r²SCAN gives tetragonal O4RhSr2 (I41/acd) a principal component of the electric field gradient at the strontium site of 5.75 ×10²¹ V/m², a η of the EFG at Sr of 0.90, a magnitude of C_Q(Sr) of 42.4 MHz, a maximum strontium nuclear quadrupole resonance (NQR) frequency of 6.58 MHz, a principal component of the electric field gradient at the rhodium site of 4.25 ×10²¹ V/m² and a η of the EFG at Rh of 0.00.
r²SCAN+U gives triclinic MgMn2O8P2 (P-1) a principal component of the electric field gradient at the magnesium site of -2.67 ×10²¹ V/m², a η of the EFG at Mg of 0.94, a magnitude of C_Q(Mg) of 12.8 MHz, a maximum magnesium nuclear quadrupole resonance (NQR) frequency of 3.43 MHz, a principal component of the electric field gradient at the manganese site of 5.88 ×10²¹ V/m² and a η of the EFG at Mn of 0.38.
r²SCAN gives cubic Ge12Pd4Sr (Im-3) a principal component of the electric field gradient at the strontium site of 0.00 ×10²¹ V/m², a principal component of the electric field gradient at the palladium site of 0.73 ×10²¹ V/m², a η of the EFG at Pd of 0.00, a magnitude of C_Q(Pd) of 11.7 MHz, a maximum palladium nuclear quadrupole resonance (NQR) frequency of 3.51 MHz and a principal component of the electric field gradient at the germanium site of 5.10 ×10²¹ V/m².
r²SCAN predicts that orthorhombic O6PaTlW (Imma) has a principal component of the electric field gradient at the thallium site of -16.4 ×10²¹ V/m², a η of the EFG at Tl of 0.19, a principal component of the electric field gradient at the protactinium site of -24.5 ×10²¹ V/m², a η of the EFG at Pa of 0.01, a principal component of the electric field gradient at the tungsten site of 7.41 ×10²¹ V/m² and a η of the EFG at W of 0.41.
r²SCAN predicts that rhombohedral F12OsRb6 (R-3) has a principal component of the electric field gradient at the rubidium site of -6.57 ×10²¹ V/m², a η of the EFG at Rb of 0.58, a magnitude of C_Q(Rb) of 21.2 MHz and a maximum rubidium nuclear quadrupole resonance (NQR) frequency of 11.2 MHz.
r²SCAN+U gives orthorhombic Ac3FeO6 (Cmc21) a principal component of the electric field gradient at the iron site of -4.02 ×10²¹ V/m² and a η of the EFG at Fe of 0.57.
r²SCAN gives tetragonal AuSc2Sn (I4/mmm) a principal component of the electric field gradient at the tin site of -18.1 ×10²¹ V/m² and a η of the EFG at Sn of 0.00.
r²SCAN gives tetragonal As2CuNp (P4/nmm) a principal component of the electric field gradient at the copper site of 0.27 ×10²¹ V/m², a η of the EFG at Cu of 0.00, a magnitude of C_Q(Cu) of 1.43 MHz and a maximum copper nuclear quadrupole resonance (NQR) frequency of 0.716 MHz.
r²SCAN+U predicts that orthorhombic Ba4Cu5O14PdY2 (Pmmm) has a principal component of the electric field gradient at the yttrium site of -1.71 ×10²¹ V/m² and a η of the EFG at Y of 0.95.
r²SCAN+rVV10 gives orthorhombic BaCu2HfSe4 (I222) a principal component of the electric field gradient at the barium site of 5.30 ×10²¹ V/m², a η of the EFG at Ba of 0.38, a magnitude of C_Q(Ba) of 30.2 MHz, a maximum barium nuclear quadrupole resonance (NQR) frequency of 15.5 MHz, a principal component of the electric field gradient at the copper site of -7.25 ×10²¹ V/m² and a η of the EFG at Cu of 0.08.
r²SCAN predicts that tetragonal CScY2Zn (P4/mmm) has a principal component of the electric field gradient at the zinc site of 5.01 ×10²¹ V/m², a η of the EFG at Zn of 0.00, a magnitude of C_Q(Zn) of 14.8 MHz, a maximum zinc nuclear quadrupole resonance (NQR) frequency of 4.43 MHz, a principal component of the electric field gradient at the carbon site of -0.86 ×10²¹ V/m² and a η of the EFG at C of 0.00.
r²SCAN predicts that tetragonal Mg2P2Ru5Si (P4/mbm) has a principal component of the electric field gradient at the magnesium site of 0.96 ×10²¹ V/m², a η of the EFG at Mg of 0.31, a magnitude of C_Q(Mg) of 4.63 MHz, a maximum magnesium nuclear quadrupole resonance (NQR) frequency of 1.36 MHz, a principal component of the electric field gradient at the silicon site of 3.64 ×10²¹ V/m² and a η of the EFG at Si of 0.00.
r²SCAN gives ScZr2N3 (P-3m1) a principal component of the electric field gradient at the scandium site of 0.34 ×10²¹ V/m², a η of the EFG at Sc of 0.00, a magnitude of C_Q(Sc) of 1.79 MHz, a maximum scandium nuclear quadrupole resonance (NQR) frequency of 0.383 MHz, a principal component of the electric field gradient at the zirconium site of -0.42 ×10²¹ V/m² and a η of the EFG at Zr of 0.00.
r²SCAN predicts that orthorhombic RuZn5Zr6 (Cmmm) has a principal component of the electric field gradient at the ruthenium site of 1.70 ×10²¹ V/m², a η of the EFG at Ru of 0.42, a magnitude of C_Q(Ru) of 18.9 MHz and a maximum ruthenium nuclear quadrupole resonance (NQR) frequency of 5.50 MHz.
r²SCAN predicts that Hf3Zr2TaN6 (C2/m) has a principal component of the electric field gradient at the zirconium site of -0.93 ×10²¹ V/m², a η of the EFG at Zr of 0.31, a magnitude of C_Q(Zr) of 3.95 MHz, a maximum zirconium nuclear quadrupole resonance (NQR) frequency of 1.16 MHz, a principal component of the electric field gradient at the tantalum site of -1.42 ×10²¹ V/m² and a η of the EFG at Ta of 0.03.
r²SCAN gives tetragonal La3Mo2N6 (I4/mmm) a principal component of the electric field gradient at the molybdenum site of 14.2 ×10²¹ V/m², a η of the EFG at Mo of 0.00, a magnitude of C_Q(Mo) of 7.55 MHz and a maximum molybdenum nuclear quadrupole resonance (NQR) frequency of 2.27 MHz.